Calculated properties

crystal, system, functional, remark, result
bare TiN(100), "RuO4 adsorbed on a full inhibitor layer of ethanol (bound by EtOH → C2H5O* + ½ H2; 6.7 per nm²), less one molecule per cell,, 1.78 nm² cell, gas at 10 Pa", transition-state theory on optB88-vdW//r2SCAN+rVV10, not checked against measurements; with estimated vibrations, "log10 of the equilibrium fractional coverage by the intact molecule at 250 °C, ignoring reactions 0.0"
B3 AlAs, "interstitial N diffusion, path: the lowest for long-range travel, charge -1", DFT-r2SCAN, not checked against measurements, "barrier height for migration 1.61 eV; activation volume for migration (positive when the barrier increases with pressure) -3.2 Å³; rate of change of the diffusion barrier with equibiaxial tensile strain in the (001) plane, lowest value over orientations -59 meV/%; biaxial strain sensitivity of the activation energy for migration, (001) plane, tension positive, signed maximum over orientations 63 meV/%; lower limit over orientations of the slope of hopping barrier versus tensile strain, uniaxial loading along [110] -53 meV/%; max. dE_m/dε over orientations (uniaxial stress ∥ [110], tensile ε > 0) 61 meV/%"
gaseous Al(CH3O)I2, 10 Pa in 100 Pa of N2, unimolecular rate theory on CCSD(T)//PBE0-D3(BJ), the same calculation in ωB97M-V missed its lab check on main-group rates, "log10 of the total first-order rate constant for one-step unimolecular decomposition, in s⁻¹, at 100 °C -13.7; log10 of the total first-order rate constant for one-step unimolecular decomposition, in s⁻¹, at 200 °C -8.0; log10 of the total first-order rate constant for one-step unimolecular decomposition, in s⁻¹, at 300 °C -4.3; log10 of the total first-order rate constant for one-step unimolecular decomposition, in s⁻¹, at 400 °C -1.7; thermal decomposition temperature, defined by k = 0.01 s⁻¹ for total one-step unimolecular decomposition 385 °C"
clean Si(001)-2×1, "band of the bend of SiH bonded to C and two Si (the 3rd highest in wavenumber of 3 such; one mode per cell) at the reacting site after the step Si2H6(g) → Si2H5* + H* (at the two atoms of one dimer (bare Si and bare C)), 2.4 nm² cell", rev-vdW-DF2, the product may have lower forms, harmonic vibrational frequency 589 cm^-1
glassy InGaZnO4, "In atom (bonded to 5 O at 2.03 to 2.22 Å), melt-quench model no. 1, without defects", LAK on r2SCAN geometries, "such values missed their lab check, which had only other elements; a learned potential made the glass", indium-115 quadrupolar coupling C_Q 183 MHz
decomposition of adsorbed SiIN(C(CH3)(NCH(CH3)2))(CH(CH3)2) to adsorbed SiN(C(CH3)(NCH(CH3)2))(CH(CH3)2) and an adsorbed iodine atom on the Co/Si-terminated (100) surface of CoSi, -, harmonic transition-state theory on optB88-vdW//rev-vdW-DF2, the same calculation in rev-vdW-DF2 missed its lab check on barriers, decadic logarithm of the forward rate coefficient in s⁻¹ at 200 °C 11.6; decadic logarithm of the forward rate coefficient in s⁻¹ at 300 °C 11.9; decadic logarithm of the forward rate coefficient in s⁻¹ at 400 °C 12.0; log10 of the backward rate constant in site⁻¹ s⁻¹ at 300 °C and unit coverages 12.5
a-Al2O3 with 7.2 F/nm², "reaction Al* + F* + CH3OH(g) → Al(OCH3)* + HF(g) at a top Al atom (originally bonded to 2 O and 2 F), simulation cell with a 1.11 nm² cross-section parallel to the surface", rev-vdW-DF2//r2SCAN+rVV10, "not checked against measurements; one patch of a glass that a learned potential made; the surface is metastable, as it has a lower form", reaction energy of the ligand's uptake 0.15 eV
dissociation of adsorbed CH3NH into adsorbed CH3 and NH on Si-terminated ZrSi2(021) (lattice parameters c < a < b), -, harmonic transition-state theory on rev-vdW-DF2, this method missed its lab check on barriers, decadic logarithm of the forward rate coefficient in s⁻¹ at 200 °C -9.3; decadic logarithm of the forward rate coefficient in s⁻¹ at 300 °C -5.3; decadic logarithm of the forward rate coefficient in s⁻¹ at 400 °C -2.5; log10 of the backward rate constant in site⁻¹ s⁻¹ at 300 °C and unit coverages -13.3
"the aqueous cleavage of the Zn-O bond of Zn(OH)(H2O)2-OIn(OH)2(H2O) (a cluster model of an oxide of In, Ga, Zn or Sn, such as IGZO or ITO) by HF2⁻", "3 further explicit waters, etchant at 1 mol/L, a path on which the metal first binds the new group", PBE0-D3(BJ)/SMD//B3LYP-D4, "this method missed its lab check; the metal has fewer neighbors than in many solids, so may react far more easily than its film; the metal may hold too few waters; ωB97M-V's barriers on metals are below measured ones; forms with a further bridge, which can be much lower, were left out", "ΔG‡ at 25 °C (maximum rise in G from the reactants or any prior minimum) 40.0 kJ/mol; log₁₀(k_TST/s⁻¹) per bond (25 °C, [etchant] = 1 M) 5.8"
Ni_6/1T-HfS2 (monolayer), most stable flat-lying geometry, r2SCAN+rVV10, the flat form isn't level, "shortest Ni-Ni distance in the cluster 2.36 angstrom; d_min to surface S 2.11 angstrom; net atomic charge summed over the cluster, Bader method 0.80 e; cluster net spin magnetic moment from Hirshfeld analysis 0.0 μB; E_adh (vs. isolated cluster at its as-adsorbed geometry, positive if bound) 13.70 eV"
S in place of one Ru atom 2.1 Å below the Ru(0001) surface, -, RPBE on rescaled rev-vdW-DF2 geometries, the same calculation in rev-vdW-DF2 missed its lab check on pure metals, "reaction energy for substituting S for Ru, consuming H2S(g) and releasing H2(g) and Ru(s) 2.28 eV; ΔE_seg (this site minus the equivalent site at 4.2 Å depth) -0.06 eV"
aqueous Sc-N scission with HF as the etching species (Sc(OH)2(H2O)-NHSc(OH)2(H2O) cluster for ScN), "explicit solvation by 3 further H2O, 1 mol dm⁻³ etchant, mechanism in which the metal first coordinates the new ligand", ωB97M-V/C-PCM//B3LYP-D4, "this method missed its lab check; includes the metal's uptake of water; the metal may hold too few waters; forms with a further bridge, which can be much lower, were left out", "ΔG of the reactant complex vs. separated reactants (25 °C) -113.0 kJ/mol; Gibbs free energy of the first transition state (Sc-F bond formation) relative to the separated reactants at 25 °C -62.1 kJ/mol; Gibbs energy with respect to the infinitely separated reactants of the intermediate with the bond intact and a new group other than water coordinated to the metal at 25 °C -139.3 kJ/mol; Gibbs free energy ΔG at 25 °C of the second transition state, in which the Sc–N bond breaks and H is transferred, referenced to infinitely separated reactants -53.3 kJ/mol; G_rel of the product complex (25 °C, reference: infinitely separated reactants) -154.0 kJ/mol"